Calculated properties

| Crystal | Symmetry | System | Functional | Remark | Result |
|---|---|---|---|---|---|
| HfTe₂ (hafnium(IV) telluride) | C2/m | - | PBE+D3(BJ) | - | density of states within about 0.4 eV of the Fermi level 0.285 states/eV per atom; Drude plasma energy (mean over directions) 2.805 eV; resistivity times mean free path, ρλ (mean over directions) 34.97 10⁻¹⁶ Ω m² |
| ThB₂C | R3̄m | oxygen-for-boron substitution (O_B), 1 in 12 | DFT (r2SCAN) | - | density of states within about 0.4 eV of the Fermi level 0.265 states/eV per atom |
| MoVN₂ | P6̄m2 | ruthenium-for-molybdenum substitution (Ru_Mo), 1 in 8 | r2SCAN+SOC | doubtful: the average over energy may be far from the value at the Fermi level itself, and can even change the other way | density of states within about 0.4 eV of the Fermi level 0.488 states/eV per atom |
| MnS (manganous sulfide) | Fm3̄m | chromium-for-manganese substitution (Cr_Mn), 25% Cr | DFT-PBE | not the ground state | density of states within about 0.4 eV of the Fermi level 0.629 states/eV per atom; spin polarisation near the Fermi level -4.95 %; net spin moment of the cell 16.21 μB; largest spin moment on one atom 3.866 μB |
| Zr₃C₂(0001) surface | R3̄c | 8.0 Å film | DFT-PBEsol | - | density of states within about 0.4 eV of the Fermi level 0.869 states/eV per atom |
| NiPdGe₂(100) surface | Pmn2₁ | 5.3 Å film | DFT-PBE | - | density of states within about 0.4 eV of the Fermi level 0.494 states/eV per atom |
| SnWS₂Se₂ | P3m1 | molybdenum-for-tungsten substitution (Mo_W), 1 in 4 | PBE+D3(BJ) | - | density of states within about 0.4 eV of the Fermi level 0.234 states/eV per atom |
| CuCaP | P6₃/mmc | zinc-for-copper substitution (Zn_Cu), 1 in 8 | DFT-PBE | doubtful | density of states within about 0.4 eV of the Fermi level 0.233 states/eV per atom |
| ZrHg3 | Pm-3m | Cu substituting for Zr, 1 in 8 | DFT-PBE | doubtful | density of states within about 0.4 eV of the Fermi level 0.650 states/eV per atom |
| L12 NiFe₃ | Pm3̄m | - | DFT-PBEsol | - | density of states within about 0.4 eV of the Fermi level 1.424 states/eV per atom; spin polarisation near the Fermi level 11.51 %; largest spin moment on one atom 1.859 μB; Drude plasma energy (mean over directions) 5.928 eV; resistivity times mean free path, ρλ (mean over directions) 5.473 10⁻¹⁶ Ω m² |
| MoTa₃W₄ | Pm | - | DFT-PBEsol | - | density of states within about 0.4 eV of the Fermi level 0.785 states/eV per atom; energy of mixing from WMo and WTa in the Ama2 structure 4.514 meV/atom |
| CrB | Cmcm | - | DFT (r2SCAN) | - | density of states within about 0.4 eV of the Fermi level 0.620 states/eV per atom |
| Pt10AuAlP2 | Pmmm | neutral Au-on-Pt antisite (11-fold site), 28-atom cell | DFT-PBE | doubtful | density of states within about 0.4 eV of the Fermi level 0.402 states/eV per atom |
| HgCaGeSb₂ | P6̄m2 | scandium-for-calcium substitution (Sc_Ca), 25% Sc | TPSS | - | density of states within about 0.4 eV of the Fermi level 0.409 states/eV per atom |
| CuGaS₂ (copper thiogallate) | Cm | magnesium-for-copper substitution (Mg_Cu), under -1% of biaxial strain in the (10-10) plane, 11.1% Mg | DFT (LDA) | - | density of states within about 0.4 eV of the Fermi level 0.168 states/eV per atom |
| NaTl-type CdLi | - | mercury-for-cadmium substitution (Hg_Cd), 3.12% Hg | DFT-PBEsol | - | density of states within about 0.4 eV of the Fermi level 0.300 states/eV per atom |
| SiSn | P3m1 | magnesium-for-tin substitution (Mg_Sn) (site 4 of 6), 1 in 18 | r2SCAN+D3(BJ) | - | density of states within about 0.4 eV of the Fermi level 0.134 states/eV per atom |
| Si₄Ge₃C | P4̄3m | - | SCAN | - | density of states within about 0.4 eV of the Fermi level 0.058 states/eV per atom |
| hexagonal tungsten monocarbide | P6̄m2 | - | DFT (LDA) | - | density of states within about 0.4 eV of the Fermi level 0.158 states/eV per atom |
| Bi₂Se | P3̄m1 | iron-for-bismuth substitution (Fe_Bi) (site 3 of 4), 4.17% Fe | rev-vdW-DF2 | - | density of states within about 0.4 eV of the Fermi level 0.538 states/eV per atom; spin polarisation near the Fermi level -11.59 %; net spin moment of the cell 2.482 μB; largest spin moment on one atom 2.534 μB |
| ZrCuSiAs | P4/nmm | - | DFT-PBE | - | density of states within about 0.4 eV of the Fermi level 0.199 states/eV per atom |
| Pt2Si | I4/mmm | Al substituting for Si, 1 in 8 | DFT-PBE | - | density of states within about 0.4 eV of the Fermi level 0.282 states/eV per atom |
| ZrHfN | Pmn2₁ | - | DFT-PBEsol | - | density of states within about 0.4 eV of the Fermi level 0.465 states/eV per atom |
| hcp hafnium metal | P6₃/mmc | - | DFT-PBE | - | density of states within about 0.4 eV of the Fermi level 0.913 states/eV per atom |
| Ge₅Sn₇ | Cm | arsenic-for-tin substitution (As_Sn) (site 2 of 7), 14.3% As | DFT (r2SCAN) | - | density of states within about 0.4 eV of the Fermi level 0.199 states/eV per atom |
| Si₅C₂Ge₃ | R3m | neutral interstitial hydrogen (Hᵢ), 30-atom cell | GFN1-xTB (tight binding) | - | density of states within about 0.4 eV of the Fermi level 0.135 states/eV per atom |
| W₂GeSi₃ | Cmmm | molybdenum-for-tungsten substitution (Mo_W) (next to 10 Si), 1 in 8 | DFT-PBEsol | - | density of states within about 0.4 eV of the Fermi level 0.163 states/eV per atom |
| NbMoCN | R3m | O substituting for N, 14.3% O | DFT-PBE | - | density of states within about 0.4 eV of the Fermi level 0.403 states/eV per atom |
| Cu₂BaPAs | I4mm | - | optB88-vdW | - | density of states within about 0.4 eV of the Fermi level 0.455 states/eV per atom |
| Zn₂Ba | Imma | calcium-for-barium substitution (Ca_Ba), 1 in 8 | DFT-PBE | - | density of states within about 0.4 eV of the Fermi level 0.707 states/eV per atom |
| MnRhAs | P-62m | Cu substituting for Rh, 16.7% Cu | SCAN | - | density of states within about 0.4 eV of the Fermi level 0.470 states/eV per atom; spin polarisation near the Fermi level -11.30 %; net spin moment of the cell 21 μB; largest spin moment on one atom 3.764 μB |
| VWS₄ | P6̄m2 | antimony-for-tungsten substitution (Sb_W), 1 in 4 | DFT (r2SCAN) | - | density of states within about 0.4 eV of the Fermi level 0.305 states/eV per atom; spin polarisation near the Fermi level -21.02 %; net spin moment of the cell 3.761 μB; largest spin moment on one atom 0.891 μB |